Relaxed structures from a DFT study of the As vacancy at the perfect screw dislocation in GaAs (F-43m)

They can include metastable forms and reference structures, such as a clean host or a free molecule. Learned potentials proposed many of the starting structures, and made any amorphous part.

The defect in the dipole's cell (As287Ga288, charge -3), relaxed in r2SCAN:
575
Lattice="21.2493 -19.6576 2.0034 20.655 19.6576 -2.0062 0 0 16.0337" pbc="T T T"
Ga 30.105 10.222 -0.979
As 13.837 9.353 -0.757
As 27.784 9.429 -0.773
Ga 13.842 6.9 -0.678
As 25.487 6.149 -0.568
Ga 16.152 10.189 -0.604
Ga 23.13 10.251 -0.57
As 16.141 12.643 -0.58
Ga 25.427 13.554 -0.599
As 18.52 6.121 -0.499
Ga 20.835 6.956 -0.482
As 20.814 9.415 -0.53
As 23.112 12.712 -0.511
Ga 18.451 13.478 -0.484
Ga 18.558 3.667 -0.348
As 18.424 15.931 -0.344
Ga 20.722 16.78 -0.306
Ga 16.444 0.379 -0.035
Ga 23.269 0.422 -0.044
Ga 40.693 0.392 -0.001
As 20.637 19.23 -0.049
Ga 5.779 0.48 0.109
As 25.699 -3.672 0.394
Ga 14.124 -2.955 0.385
Ga 29.981 0.532 0.379
As 5.683 2.92 0.381
Ga 35.942 3.589 0.43
Ga 28.024 -2.834 0.483
As 33.641 2.724 0.606
Ga 7.999 3.695 0.618
As 11.853 -3.883 0.694
As 8.007 6.159 0.732
As 30.406 -6.959 0.835
Ga 11.807 -6.3 0.773
Ga 31.286 6.954 0.906
As 10.334 9.399 0.982
As 31.287 9.417 0.984
As 9.456 -6.974 1.116
Ga 10.329 6.943 1.062
Ga 32.725 -6.164 1.169
As 32.719 -3.712 1.213
As 28.944 6.241 1.206
Ga 12.666 10.183 1.208
As 12.736 2.784 1.335
Ga 28.976 3.809 1.266
Ga 26.625 10.263 1.273
As 15.023 6.093 1.375
Ga 24.329 6.973 1.446
As 17.323 9.381 1.421
As 24.305 9.437 1.415
As 26.617 12.731 1.352
Ga 14.972 13.457 1.417
Ga 7.035 -2.77 1.524
Ga 15.043 3.635 1.528
As 22.008 6.144 1.53
Ga 17.341 6.924 1.48
Ga 19.639 10.215 1.474
As 19.617 12.671 1.518
Ga 21.928 13.51 1.517
As 4.733 -3.642 1.579
Ga 35.025 -2.92 1.554
As 26.684 2.884 1.597
As 10.719 -0.566 1.666
As 19.733 2.846 1.694
Ga 22.046 3.685 1.68
As 21.886 15.964 1.673
As 34.893 -0.477 1.865
Ga 12.957 0.37 1.926
As 17.524 -0.452 2.037
As 24.356 -0.406 2.03
Ga 2.261 0.432 1.995
Ga 19.826 0.399 1.993
Ga 26.634 0.414 1.985
Ga 37.202 0.359 1.976
As 6.953 -0.334 2.093
As 19.992 -16.814 2.286
Ga 22.292 -15.962 2.303
As 22.203 -3.697 2.297
Ga 17.575 -2.904 2.282
Ga 24.514 -2.848 2.339
As 22.274 -13.506 2.442
As 19.918 -6.993 2.444
Ga 22.23 -6.148 2.447
As 15.271 -3.75 2.408
As 37.154 2.804 2.379
Ga 4.523 3.727 2.403
Ga 17.607 -12.755 2.491
Ga 24.585 -12.666 2.515
As 17.611 -10.291 2.544
As 24.587 -10.21 2.545
Ga 19.923 -9.45 2.492
Ga 15.277 -6.205 2.541
As 15.295 -13.594 2.593
As 26.908 -6.913 2.603
As 29.268 -3.635 2.6
Ga 10.612 -2.914 2.614
Ga 26.901 -9.362 2.676
As 9.176 3.01 2.72
Ga 32.477 3.632 2.74
Ga 12.96 -9.477 2.762
As 12.966 -7.024 2.775
Ga 29.241 -6.09 2.775
As 32.474 6.106 2.839
Ga 30.067 0.609 2.874
Ga 30.114 10.25 3.038
Ga 9.073 0.605 3.067
As 11.525 6.105 3.135
As 33.912 -7.031 3.192
Ga 8.287 -6.104 3.183
Ga 31.599 -2.891 3.225
As 30.138 3.015 3.245
Ga 11.527 3.641 3.23
Ga 13.845 6.92 3.337
Ga 27.792 7.012 3.262
As 13.831 9.378 3.264
As 27.785 9.469 3.259
As 8.313 -3.63 3.358
Ga 16.15 10.196 3.41
Ga 23.132 10.239 3.437
As 16.132 12.65 3.442
Ga 25.426 13.538 3.4
As 18.517 6.11 3.509
As 25.483 6.173 3.454
Ga 20.835 6.946 3.526
As 20.814 9.405 3.476
As 23.112 12.699 3.492
Ga 18.443 13.485 3.532
As 36.207 -3.752 3.551
Ga 3.531 -2.839 3.644
As 16.236 2.812 3.596
Ga 25.525 3.71 3.59
Ga 38.503 -2.908 3.682
As 23.211 2.877 3.711
Ga 18.554 3.652 3.665
As 18.404 15.938 3.681
Ga 20.705 16.785 3.713
As 38.438 -0.458 3.931
As 3.372 -0.398 3.984
As 20.989 -0.425 4.029
As 27.961 -0.313 3.959
Ga 33.864 0.327 4.006
Ga 16.293 0.373 3.985
Ga 23.279 0.428 4.026
Ga 40.725 0.392 3.992
As 20.616 19.234 3.991
As 13.957 -0.478 4.079
Ga 5.641 0.436 4.071
As 31.665 -0.635 4.172
As 23.47 -16.776 4.283
Ga 18.803 -16.01 4.324
As 18.742 -3.726 4.299
Ga 21.047 -2.876 4.273
Ga 18.76 -6.181 4.442
As 25.715 -3.635 4.398
Ga 14.084 -2.923 4.395
As 5.702 2.904 4.391
As 18.79 -13.549 4.473
As 25.755 -13.477 4.525
Ga 21.1 -12.703 4.456
As 21.099 -10.245 4.498
Ga 23.414 -9.399 4.533
As 16.451 -7.021 4.53
As 23.412 -6.943 4.475
Ga 28.033 -2.755 4.461
Ga 35.96 3.61 4.452
Ga 14.137 -12.767 4.645
Ga 16.451 -9.478 4.566
Ga 25.731 -6.091 4.562
As 33.669 2.758 4.636
Ga 28.07 -12.652 4.696
As 14.142 -10.309 4.714
As 28.074 -10.202 4.703
As 11.747 -3.656 4.681
Ga 7.992 3.83 4.676
As 30.409 -6.959 4.845
Ga 11.758 -6.143 4.775
As 7.984 6.251 4.754
Ga 30.4 -9.409 4.931
Ga 31.291 6.939 4.911
As 10.336 9.41 4.986
As 31.29 9.406 4.985
As 9.45 -6.941 5.135
Ga 10.332 6.957 5.065
Ga 32.758 -6.251 5.186
As 32.771 -3.84 5.231
As 28.964 6.186 5.226
Ga 12.66 10.199 5.244
Ga 28.994 3.722 5.336
Ga 26.612 10.278 5.298
As 12.728 2.735 5.372
As 15.018 6.074 5.382
As 17.325 9.374 5.427
As 24.3 9.437 5.431
As 26.6 12.735 5.371
Ga 14.96 13.463 5.444
Ga 7.054 -2.812 5.497
Ga 15.04 3.61 5.545
As 22.005 6.145 5.544
Ga 17.338 6.916 5.487
Ga 24.322 6.975 5.47
Ga 19.642 10.213 5.48
As 19.625 12.67 5.522
Ga 21.938 13.512 5.521
As 4.741 -3.663 5.577
Ga 35.044 -2.943 5.568
As 26.683 2.915 5.616
Ga 9.037 0.553 5.675
As 19.738 2.846 5.706
Ga 22.052 3.687 5.698
As 21.902 15.969 5.673
As 35.092 -0.503 5.925
As 17.534 -0.457 5.994
As 6.825 -0.39 6.022
As 24.505 -0.376 6.043
Ga 2.255 0.43 6.046
Ga 19.832 0.397 5.99
Ga 37.333 0.355 6.003
Ga 26.842 0.474 5.984
Ga 12.861 0.332 6.138
As 19.994 -16.815 6.291
Ga 22.293 -15.967 6.306
As 22.22 -3.681 6.308
Ga 17.575 -2.906 6.279
Ga 24.531 -2.824 6.35
As 22.278 -13.509 6.449
As 15.271 -3.755 6.389
As 37.181 2.798 6.385
Ga 4.517 3.724 6.385
Ga 17.615 -12.743 6.504
Ga 24.588 -12.664 6.524
Ga 19.929 -9.44 6.503
As 19.927 -6.982 6.456
Ga 15.279 -6.211 6.537
Ga 22.24 -6.136 6.457
As 15.308 -13.578 6.612
As 17.618 -10.281 6.557
As 24.586 -10.21 6.552
As 26.903 -6.923 6.604
As 29.235 -3.624 6.59
Ga 12.96 -9.479 6.735
Ga 26.905 -9.378 6.678
As 12.961 -7.021 6.721
As 9.169 2.868 6.652
Ga 29.224 -6.078 6.771
Ga 10.609 -3.011 6.828
Ga 32.436 3.627 6.785
As 31.604 -0.478 6.918
As 32.468 6.106 6.851
Ga 30.108 10.234 7.044
Ga 31.58 -2.905 7.137
As 10.7 -0.586 7.085
As 11.508 6.103 7.138
Ga 8.266 -6.106 7.206
Ga 11.481 3.642 7.205
As 33.896 -7.013 7.255
As 30.139 2.89 7.296
Ga 13.841 6.899 7.341
Ga 27.797 6.999 7.263
As 13.838 9.351 7.267
As 27.782 9.455 7.264
As 8.269 -3.648 7.398
Ga 16.153 10.186 7.416
Ga 23.132 10.251 7.449
As 16.142 12.638 7.447
Ga 25.429 13.553 7.419
As 18.521 6.121 7.518
As 25.487 6.164 7.469
Ga 20.837 6.957 7.537
As 20.816 9.414 7.487
As 23.114 12.711 7.505
Ga 18.451 13.476 7.536
As 36.17 -3.748 7.602
Ga 3.55 -2.832 7.644
As 16.255 2.815 7.609
Ga 25.542 3.7 7.642
Ga 38.471 -2.907 7.714
As 23.222 2.876 7.727
Ga 18.56 3.667 7.671
As 18.42 15.928 7.679
Ga 20.718 16.778 7.713
Ga 33.737 0.292 7.894
As 38.405 -0.463 8.018
As 3.472 -0.387 8
As 21.015 -0.413 8.038
Ga 16.443 0.38 7.984
Ga 23.349 0.426 8.03
Ga 40.688 0.388 8.039
As 20.637 19.227 7.982
As 14.197 -0.501 8.064
As 27.943 -0.345 8.1
Ga 5.776 0.48 8.126
As 23.46 -16.775 8.297
Ga 18.814 -16.002 8.333
As 18.741 -3.714 8.306
Ga 21.051 -2.864 8.282
As 25.703 -3.648 8.402
Ga 14.126 -2.952 8.402
As 5.681 2.92 8.398
Ga 35.951 3.599 8.443
As 18.797 -13.545 8.481
As 25.755 -13.479 8.536
Ga 21.103 -12.703 8.462
As 21.101 -10.246 8.505
Ga 23.413 -9.403 8.541
As 16.444 -7.009 8.54
As 23.409 -6.948 8.483
Ga 18.757 -6.171 8.451
Ga 28.022 -2.794 8.502
Ga 30.201 0.646 8.519
Ga 16.444 -9.469 8.575
Ga 25.724 -6.102 8.566
As 33.671 2.729 8.63
Ga 7.998 3.695 8.634
Ga 14.126 -12.747 8.655
Ga 28.064 -12.634 8.738
As 14.126 -10.278 8.722
As 28.069 -10.19 8.727
As 11.855 -3.878 8.711
As 8.006 6.16 8.747
As 30.392 -6.954 8.84
Ga 11.81 -6.295 8.791
Ga 30.403 -9.406 8.936
Ga 31.295 6.956 8.922
As 10.331 9.403 8.993
As 31.292 9.418 8.997
As 9.458 -6.965 9.134
Ga 10.327 6.946 9.076
Ga 32.692 -6.114 9.198
As 28.967 6.224 9.242
Ga 12.659 10.197 9.221
As 32.629 -3.653 9.286
Ga 26.623 10.272 9.308
As 12.734 2.785 9.35
Ga 29.056 3.783 9.353
As 15.023 6.091 9.391
As 17.326 9.378 9.439
As 24.303 9.444 9.438
As 26.616 12.738 9.377
Ga 14.962 13.469 9.433
Ga 7.037 -2.768 9.541
Ga 15.041 3.634 9.543
Ga 17.34 6.923 9.496
Ga 24.324 6.983 9.477
Ga 19.64 10.214 9.49
As 19.622 12.669 9.534
Ga 21.931 13.509 9.533
As 4.736 -3.643 9.595
Ga 34.956 -2.895 9.596
As 26.735 2.902 9.644
As 22.005 6.147 9.551
As 10.716 -0.566 9.68
As 19.732 2.847 9.712
Ga 22.044 3.688 9.704
As 21.892 15.962 9.687
Ga 12.953 0.371 9.941
As 34.799 -0.467 9.975
Ga 2.26 0.43 10.018
Ga 19.829 0.399 10.007
Ga 37.126 0.352 10.03
As 17.525 -0.451 10.052
As 24.527 -0.374 10.1
As 6.954 -0.333 10.108
Ga 26.881 0.439 10.116
As 19.984 -16.817 10.309
Ga 22.285 -15.967 10.322
As 22.226 -3.68 10.316
Ga 17.58 -2.903 10.297
As 15.275 -3.748 10.423
Ga 24.542 -2.826 10.367
As 37.137 2.806 10.407
Ga 4.521 3.726 10.421
As 22.268 -13.512 10.46
Ga 17.611 -12.747 10.51
Ga 24.577 -12.676 10.531
Ga 19.928 -9.443 10.509
As 19.928 -6.984 10.461
Ga 22.242 -6.136 10.465
As 15.303 -13.586 10.609
As 17.617 -10.285 10.561
As 24.574 -10.224 10.561
As 26.877 -6.942 10.616
Ga 15.28 -6.203 10.557
As 29.149 -3.703 10.598
Ga 10.612 -2.912 10.631
Ga 26.884 -9.382 10.692
As 9.175 3.012 10.737
Ga 32.392 3.595 10.746
Ga 12.964 -9.475 10.777
As 12.969 -7.023 10.791
Ga 29.199 -6.131 10.78
As 32.461 6.08 10.847
Ga 9.074 0.608 11.083
As 30.186 2.573 11.131
Ga 30.113 10.243 11.055
As 33.9 -7.012 11.201
Ga 8.288 -6.101 11.203
Ga 31.365 -2.756 11.236
Ga 11.526 3.644 11.246
As 11.524 6.109 11.151
Ga 13.845 6.921 11.35
Ga 27.807 6.988 11.29
As 13.832 9.378 11.271
As 27.788 9.453 11.283
As 8.313 -3.628 11.376
Ga 16.151 10.197 11.422
As 16.136 12.651 11.449
Ga 25.425 13.543 11.421
As 18.513 6.11 11.525
As 25.485 6.17 11.473
Ga 20.83 6.949 11.543
As 20.812 9.407 11.494
Ga 23.128 10.244 11.458
As 23.112 12.702 11.511
Ga 18.447 13.484 11.543
As 36.187 -3.741 11.565
As 16.23 2.811 11.61
Ga 25.529 3.703 11.613
Ga 38.485 -2.906 11.699
Ga 3.536 -2.839 11.659
As 23.21 2.876 11.726
Ga 18.547 3.653 11.677
As 18.414 15.937 11.684
Ga 20.712 16.784 11.723
As 38.412 -0.456 11.957
As 3.379 -0.398 12.001
As 20.996 -0.426 12.032
Ga 16.283 0.372 11.994
Ga 23.291 0.423 12.02
Ga 40.705 0.391 12.015
As 20.623 19.234 11.997
As 13.949 -0.48 12.092
As 28.3 -0.349 12.134
Ga 5.647 0.437 12.088
Ga 33.51 0.445 12.062
As 23.467 -16.778 12.301
Ga 18.788 -16.015 12.346
As 18.744 -3.727 12.315
Ga 21.05 -2.876 12.288
Ga 31.212 -0.491 12.305
As 25.704 -3.654 12.428
Ga 14.082 -2.925 12.409
As 5.704 2.905 12.408
As 18.786 -13.551 12.492
As 25.754 -13.479 12.542
Ga 21.094 -12.708 12.474
As 21.095 -10.248 12.516
As 16.451 -7.023 12.546
As 23.407 -6.95 12.495
Ga 18.76 -6.182 12.458
Ga 28.013 -2.772 12.512
Ga 35.951 3.642 12.476
Ga 16.446 -9.481 12.582
Ga 23.409 -9.406 12.55
Ga 25.726 -6.105 12.583
Ga 14.122 -12.779 12.66
Ga 28.069 -12.653 12.713
As 14.138 -10.318 12.729
As 28.073 -10.205 12.718
As 11.746 -3.659 12.697
As 33.647 2.863 12.676
Ga 7.993 3.833 12.694
Ga 11.757 -6.147 12.792
As 7.985 6.253 12.771
Ga 30.401 -9.407 12.944
As 30.403 -6.96 12.851
Ga 31.273 6.912 12.91
As 10.337 9.415 13.002
As 31.282 9.386 12.999
Ga 10.333 6.962 13.083
As 9.45 -6.946 13.151
Ga 32.742 -6.198 13.179
As 32.739 -3.776 13.18
Ga 29.055 3.54 13.194
As 28.979 6.065 13.213
Ga 12.663 10.203 13.245
Ga 26.612 10.277 13.31
As 12.727 2.735 13.389
As 15.016 6.075 13.397
As 17.323 9.375 13.442
As 24.298 9.439 13.447
As 26.6 12.734 13.388
Ga 14.964 13.472 13.444
Ga 7.056 -2.811 13.515
Ga 17.335 6.917 13.503
Ga 24.317 6.976 13.479
Ga 19.64 10.214 13.496
As 19.625 12.671 13.537
Ga 21.937 13.513 13.538
As 4.742 -3.659 13.596
Ga 35.009 -2.907 13.568
As 26.696 2.857 13.605
Ga 15.038 3.61 13.56
As 21.999 6.147 13.557
Ga 9.04 0.554 13.692
As 19.727 2.846 13.716
Ga 22.039 3.689 13.702
As 21.903 15.97 13.688
As 34.979 -0.456 13.861
Ga 26.82 0.394 13.919
As 17.518 -0.461 13.999
As 6.829 -0.39 14.04
As 24.474 -0.399 14.039
Ga 19.81 0.395 13.98
Ga 37.254 0.36 13.999
Ga 2.261 0.432 14.059
Ga 12.861 0.331 14.155
As 19.986 -16.817 14.31
Ga 22.287 -15.97 14.324
As 22.207 -3.691 14.33
Ga 17.568 -2.91 14.291
As 15.265 -3.761 14.404
Ga 24.516 -2.841 14.369
As 37.164 2.803 14.402
Ga 4.519 3.725 14.402
As 22.274 -13.513 14.466
Ga 17.615 -12.732 14.521
Ga 24.585 -12.67 14.54
Ga 19.928 -9.44 14.521
As 19.923 -6.985 14.475
Ga 22.235 -6.144 14.476
As 15.309 -13.555 14.632
As 17.617 -10.275 14.575
As 24.581 -10.217 14.569
As 26.898 -6.94 14.626
Ga 15.273 -6.217 14.552
As 29.23 -3.679 14.614
Ga 12.951 -9.491 14.749
Ga 26.901 -9.391 14.695
As 12.956 -7.031 14.737
As 9.171 2.869 14.669
Ga 29.223 -6.118 14.797
Ga 10.609 -3.013 14.845
Ga 32.406 3.64 14.8
As 31.547 -0.553 14.948
As 32.445 6.111 14.874
Ga 31.568 -2.962 15.142
As 10.702 -0.587 15.103
As 33.903 -7.008 15.236
Ga 8.266 -6.109 15.223
Ga 11.483 3.643 15.222
As 11.509 6.104 15.155
Ga 27.804 6.963 15.226
As 30.101 2.834 15.315
As 8.269 -3.65 15.416
As 36.192 -3.735 15.574
As 16.254 2.815 15.626
Ga 25.535 3.682 15.609
Ga 38.49 -2.906 15.712
Ga 3.551 -2.83 15.66
As 23.208 2.873 15.724
Ga 33.704 0.292 15.865
As 38.409 -0.458 15.985
As 3.476 -0.385 16.014
As 20.959 -0.424 16.029
As 14.198 -0.503 16.08
As 27.77 -0.42 16.064
As 23.463 -16.774 16.312
As 18.725 -3.722 16.323
Ga 21.032 -2.874 16.295
Ga 18.804 -16.006 16.352
As 18.793 -13.548 16.497
Ga 21.1 -12.707 16.479
As 21.098 -10.251 16.522
As 23.404 -6.958 16.503
Ga 18.748 -6.178 16.468
As 25.757 -13.478 16.553
Ga 16.437 -9.475 16.593
Ga 23.411 -9.41 16.56
As 16.436 -7.015 16.558
Ga 25.721 -6.118 16.589
Ga 14.113 -12.753 16.675
As 14.117 -10.284 16.741
As 28.073 -10.189 16.745
Ga 28.065 -12.634 16.757
Ga 30.408 -9.411 16.961
